formula & symmetry & method & remark & formation energy [eV atom⁻¹] \\
\hline
Ag2CuSnS4 & I-4 & r²SCAN+D3(BJ)-ATM+SOC & doubtful: it includes the strain energy of another functional's geometry & -0.36 \\
Ni8InSn2 & Immm, orthorhombic & HSE & doubtful: it includes the strain energy of another functional's geometry & -0.07 \\